Calculated properties

With PET-MAD-S 1.6 (machine-learned potential), we obtain for monoclinic ordered CuInS$_{1.5}$Te$_{0.5}$ (C2, #5) a Voigt–Reuss–Hill shear modulus of 23.05 GPa, a Young's modulus (Voigt–Reuss–Hill average) of 61.62 GPa and a ν$_H$ of 0.337. With r²SCAN, we obtain for a (10-10) slab of Mo$_2$Zn (roughly 12 Å in thickness, a {211} face of the cubic parent, outermost molybdenum substituted with aluminum) an electron work function of 4.64 eV. Calculations on the (11-20) surface of rhombohedral BaNiF$_6$ (R-3m, #166) (d$_{slab}$ = 11.0 Å) with HISS+SOC yield a calculated smallest direct gap of 4.726 eV. With PBEsol+DMFT, we obtain for a neutral O vacancy in NiTeO2 (R-3m) (32-atom cell) a maximum dynamically screened moment of a d shell in the paramagnetic state of 1.867 Bohr magnetons and a highest instantaneous on-site magnetic moment of the d electrons of 1.909 Bohr magnetons. Calculations on the (110) surface of TiPt2Cu (P4/mmm) (6.8 Å film) with EAM (force field) yield a surface energy per unit area of 1.94 J/m². Calculations on a sheet of GeP (R-3m) (4 layers) with rVV10 yield a density of states within about 0.2 eV of the Fermi energy of 0.067 states/eV per atom. Calculations on TiCl2 (Fmm2) with MACE-MPA-0+D3(BJ) (machine-learned potential) (remark: doubtful: it relaxed to a cell whose proportions differ from the given one's by over 8%) yield an average volume per atom of 20.8 Å3/atom. With r²SCAN, we obtain for a two-dimensional crystal of ZrS$_2$ an IP of 6.82 eV. With r²SCAN, we obtain for neutral antisite Zn on the Hg sublattice in trigonal ordered Mg$_{0.25}$Hg$_{0.25}$Zn$_{0.5}$Te (P3m1, #156) (pure-element reservoirs, 32-atom supercell) a formation enthalpy of -0.80 eV. With r2SCAN+D3(BJ), we obtain for the (100) surface of orthorhombic Y$_2$Rh$_2$Zn (Immm, #71) (d$_{slab}$ = 10.2 Å) a surface energy per unit area of 1.73 J/m². With LDA, we obtain for orthorhombic V$_5$Pd (Cmmm, #65) a density of states within about 0.4 eV of the Fermi energy of 1.073 states/eV per atom. Calculations on a neutral B vacancy (site 1 of 2) in La3B4 (Immm) (35-atom cell, B-rich) with PBEsol yield a formation enthalpy of 1.98 eV. Calculations on monoclinic Ba$_4$Ca$_8$AlPb$_3$ (Cm, #8) with r2SCAN+rVV10 (remark: doubtful: it includes the strain energy of another functional's geometry) yield a formation energy of -0.42 eV/atom. Calculations on a neutral Pd-site vacancy in tetragonal CaPd$_2$In$_7$ (I4/mmm, #139) (pure-element reservoirs, 30-atom supercell) with HSE06 (remark: doubtful: it includes the strain energy of another functional's geometry) yield a formation enthalpy of 2.11 eV. Calculations on tetragonal La$_4$PdNi (P4/mcc, #124) with HSE03 yield a calculated energy gap of 0.00 eV. Calculations on the (100) surface of tetragonal Cs$_2$NbSeCl$_5$ (I4mm, #107) (d$_{slab}$ = 7.3 Å) with r²SCAN yield a surface energy per unit area of 0.11 J/m². Calculations on a neutral W-site vacancy (site 1 of 3) in tetragonal ordered Ta$_{0.5}$Nb$_{0.5}$W$_3$ (P4/mmm, #123) (32-site supercell) with r²SCAN yield an average outward displacement of the defect's nearest neighbors of -0.014 Å and a maximum displacement of a host atom from its unrelaxed position of 0.014 Å. Calculations on a neutral Ba-site vacancy (9-fold site) in tetragonal Ba$_3$Ti$_2$O$_6$ (I4/mmm, #139) (44-site supercell) with LDA+U yield a density of states within about 0.4 eV of the Fermi energy of 0.311 states/eV per atom. Calculations on a Ti-for-Mn substitution in YMn6Sn6 (No. 191) (1 in 18) with r²SCAN (remark: doubtful) yield a substitution energy of -0.72 eV. Calculations on the (101) surface of PtSi (I4/mcm) (8.0 Å film) with PBEsol yield a density of states within about 0.2 eV of the Fermi energy of 0.482 states/eV per atom. Calculations on orthorhombic YWN$_3$ (Pmc2$_1$, #26) with DSH yield a calculated maximum gap around the Fermi energy of 2.693 eV and a calculated gap between the highest occupied and lowest unoccupied levels of 2.693 eV. With r²SCAN, we obtain for a neutral N-site vacancy (site 3 of 4) in orthorhombic ordered Zr$_{1.25}$Ti$_{0.75}$N (Pmm2, #25) (pure-element reservoirs, 36-atom supercell) a formation enthalpy of 4.47 eV. Calculations on a neutral Te-site vacancy (4-fold site) in orthorhombic Cs$_2$Te$_3$ (Immm, #71) (35-site supercell) with r²SCAN (remark: doubtful: the moment doesn't fit the electron count, so bands are partly filled on this k-mesh) yield a total magnetization of the cell of 0.994 Bohr magnetons and a largest local spin magnetic moment μ$_{spin}$ of 0.072 Bohr magnetons. With LDA, we obtain for the (100) surface of tetragonal Y$_2$Pt$_2$Sn (P4/mbm, #127) (d$_{slab}$ = 7.6 Å) (remark: doubtful: it includes the strain energy of another functional's geometry) a surface energy per unit area of 1.62 J/m². Calculations on neutral antisite Si on the C sublattice (next to 1 C) in orthorhombic SiC (Amm2, #38) (48-site supercell) with HSE06 yield a calculated maximum gap around the Fermi energy of 1.076 eV and a calculated gap between the highest occupied and lowest unoccupied levels of 1.076 eV. As measured, undoped SiC (phase not stated) has a band gap of 2.3 eV (298 K, one of two polymorphs). Calculations on the (001) surface of orthorhombic Nb$_6$Mo$_5$Pt (Immm, #71) (d$_{slab}$ = 13.5 Å) with HSE12 yield a calculated energy gap of 0.00 eV. Calculations on Mn2FeAl (F-43m) with r2SCAN+rVV10 yield a density of states within about 0.4 eV of the Fermi energy of 0.925 states/eV per atom and a spin polarisation of the electronic states near the Fermi level of -53.83 %. With HSE06, we obtain for Hg2ZnS2Se (Cm) a calculated maximum gap around the Fermi energy of 0.776 eV and a calculated gap between the highest occupied and lowest unoccupied levels of 0.776 eV. With HSE12s+SOC, we obtain for the (100) surface of InSn3Bi (P21/m) (7.7 Å film) (remark: doubtful: it includes the strain energy of another functional's geometry) a surface energy per unit area of 0.28 J/m². With HSE06, we obtain for a Bi atom occupying a Si lattice site (site 6 of 7) in triclinic ordered Si$_{0.5}$Ge$_{0.5}$ (P1, #1) (1/14 substitution) a calculated maximum gap around the Fermi energy of 0.780 eV and a calculated gap between the highest occupied and lowest unoccupied levels of 0.000 eV. In experiments on Si0.5Ge0.5 (alloy, amorphous), the optical gap is 1.43 eV (film, hydrogenated a-Si,Ge:H, about 50 at.% Ge, magnetron sputtered, Tauc plot). With r²SCAN, we obtain for monoclinic ordered In$_2$Se$_{0.5}$S$_{0.5}$ (C2/m, #12) a density of states within about 0.4 eV of the Fermi energy of 0.235 states/eV per atom. With r²SCAN, we obtain for the (001) surface of orthorhombic BaSr$_2$Pd (Cmcm, #63) (d$_{slab}$ = 10.4 Å) a mean nearest-neighbor separation of 3.193 Å, a film thickness measured between the outermost atomic centers of 8.898 Å and a shortest nearest-neighbor distance of 3.163 Å.